First-principles data

* hydroxylated monoclinic HfO2 (-111) facet with 2.3 terminal OH and 2.3 μ-OH groups per nm², surface Hf atom (bonded to 6 O, and to O of the adsorbate; 1.6 Å below the adsorbate-free surface's top heavy atom) beside the adsorbed product of the step (O)2HfCl2* + H2O → (O)2HfCl(OH)* + HCl (earlier: HfCl4 binds at O-H and loses Cl as HCl, then the grafted group loses Cl as HCl to another O-H), coverage 0.76 per nm²: r2SCAN ΔSCF on r2SCAN+rVV10 geometries (remark: its lab check passed, but had no case like this; its calibration, in a metal, may not carry over; the product may have lower forms; less sure for a transition metal in a compound) binding energy Eb of the hafnium 4f7/2 level with respect to the vacuum level of the surface without adsorbates (calibrated to one measured line) 21.64 eV